DFT results

At the HSE06 level, tetragonal Fe2YbGe2 in No. 139 (spins ferromagnetic) shows a density of states N(E) averaged over approximately EF ± 0.4 eV of 0.440 states/eV per atom, an electron spin polarization in an energy window around EF of -34.03 % and a highest spin moment of any atom of 3.273 μ_B.

At the LDA level, rhombohedral HgCsAs3O6 in No. 146 shows a reciprocal of the direction-averaged inverse hole effective mass of 0.937 m_0.

At the PBEsol level, orthorhombic ordered Mg0.25Zn0.75Se0.75Te0.25 in No. 38 shows a shear sound speed (polycrystalline) of 2.156 km s⁻¹ and a θD from elastic constants of 246.8 K.

At the HLE17 level, triclinic C10H20MgO12 in No. 2 (at 0.5 GPa) shows a me* of 2.64 m_0.